First-principles data

2-atom Mn nanocluster on ML h-BN, unreacted with the surface / r²SCAN+rVV10 (remark: this method missed its lab check) / energy of the heaped or upright form less the flat-lying form: 0.68 eV
2-atom Ta nanocluster on the hydroxylated α-Al<sub>2</sub>O<sub>3</sub>(0001) surface carrying 15.3 bridging OH per nm², unreacted with the surface / r²SCAN+rVV10 (remark: this method missed its lab check; rests on an intact structure that is metastable against reacting with the surface) / energy of the heaped or upright form less the flat-lying form: 0.13 eV
a 4-atom Ni cluster on bare GaN(10-10), unreacted with the surface / HSE06+D3(BJ)//r²SCAN+rVV10 (remark: the same calculation in r2SCAN+rVV10 missed its lab check; the program warned about an electronic state) / energy of the heaped or upright form less the flat-lying form: 1.44 eV
a 4-atom Ti cluster on α-cristobalite SiO2(101) with 4.9 single silanols per nm², unreacted with the surface / rev-vdW-DF2 (remark: the same calculation in r2SCAN+rVV10 missed its lab check; may include a change of the surface itself; rests on an intact structure that is metastable against reacting with the surface; the flat form isn't level) / energy of the heaped or upright form less the flat-lying form: -0.53 eV
6-atom W cluster on the Cu(100) surface, unreacted with the surface / RPBE (remark: the same calculation in r2SCAN+rVV10 missed its lab check; rests on an intact structure that is metastable against reacting with the surface) / energy of the heaped or upright form less the flat-lying form: -0.25 eV
Ag3 cluster adsorbed on monolayer MoS<sub>2</sub>, unreacted with the surface / GGA-PBEsol (remark: the same calculation in r2SCAN+rVV10 missed its lab check) / energy of the heaped or upright form less the flat-lying form: -0.34 eV
5-atom Ru cluster on the Mo(110) surface, unreacted with the surface / r²SCAN+rVV10 (remark: this method missed its lab check) / energy of the heaped or upright form less the flat-lying form: 1.95 eV
Mo_4 on clean monoclinic HfO<sub>2</sub>(-111), unreacted with the surface / GGA-PBEsol (remark: the same calculation in r2SCAN+rVV10 missed its lab check; the program warned about an electronic state) / energy of the heaped or upright form less the flat-lying form: 0.09 eV
Cu_3 on clean Si(100)-p(2×2) with buckled dimers, unreacted with the surface / GGA-PBEsol (remark: the same calculation in r2SCAN+rVV10 missed its lab check; may include a change of the surface itself; an atom lies within the surface) / energy of the heaped or upright form less the flat-lying form: 0.11 eV
Rh_4/ZrN(100) (clean surface), unreacted with the surface / GGA-PBEsol (remark: the same calculation in r2SCAN+rVV10 missed its lab check) / energy of the heaped or upright form less the flat-lying form: -0.06 eV
Cu_n (n = 4) on O-precovered W(110) (½ ML O in threefold hollows, 2×1 periodicity), unreacted with the surface / r²SCAN+rVV10 (remark: this method missed its lab check; a larger cell may hold a lower, longer shape) / energy of the heaped or upright form less the flat-lying form: 0.51 eV
W4 cluster adsorbed on monolayer MoTe<sub>2</sub>, unreacted with the surface / GGA-PBEsol (remark: the same calculation in r2SCAN+rVV10 missed its lab check; rests on an intact structure that is metastable against reacting with the surface) / energy of the heaped or upright form less the flat-lying form: -1.06 eV
Ir_2/AlN(10-10) (clean surface), unreacted with the surface / GGA-PBEsol (remark: the same calculation in r2SCAN+rVV10 missed its lab check) / energy of the heaped or upright form less the flat-lying form: 1.69 eV
5-atom Ni cluster on the Ru(0001) surface, unreacted with the surface / r²SCAN+rVV10 (remark: this method missed its lab check; the program warned about an electronic state) / energy of the heaped or upright form less the flat-lying form: 1.27 eV
5-atom molybdenum cluster on the bare (001) face of β-Mo<sub>2</sub>N, unreacted with the surface / r²SCAN+rVV10 (remark: this method missed its lab check; the slab's magnetism may be an artefact) / energy of the heaped or upright form less the flat-lying form: 0.06 eV
Cu_4 on O-terminated TiN(111), O filling every site of the next N layer, unreacted with the surface / r²SCAN+rVV10 (remark: this method missed its lab check; an idealized termination) / energy of the heaped or upright form less the flat-lying form: -0.43 eV
cluster of 3 Mn atoms on the clean (100) surface of distorted cubic TaN, unreacted with the surface / r²SCAN+rVV10 (remark: this method missed its lab check; a much lower form may have been missed; rests on an intact structure that is metastable against reacting with the surface; the slab's magnetism may be an artefact; a soft, vacancy-free slab, unlike the real crystal) / energy of the heaped or upright form less the flat-lying form: 3.14 eV
Mn4 cluster adsorbed on monolayer WSe<sub>2</sub>, unreacted with the surface / HSE06+D3(BJ)//r²SCAN+rVV10 (remark: the same calculation in r2SCAN+rVV10 missed its lab check) / energy of the heaped or upright form less the flat-lying form: -0.13 eV
a 4-atom Mo cluster on β-Si3N4(10-10) with 4.5 NH2 and 4.5 NH per nm², unreacted with the surface / HSE06+D3(BJ)//r²SCAN+rVV10 (remark: the same calculation in r2SCAN+rVV10 missed its lab check; may include a change of the surface itself; rests on an intact structure that is metastable against reacting with the surface) / energy of the heaped or upright form less the flat-lying form: -0.03 eV
Sn_4 cluster on graphene, unreacted with the surface / GGA-PBEsol (remark: the same calculation in r2SCAN+rVV10 missed its lab check; the heaped form may be barely stable, or a saddle) / energy of the heaped or upright form less the flat-lying form: 0.12 eV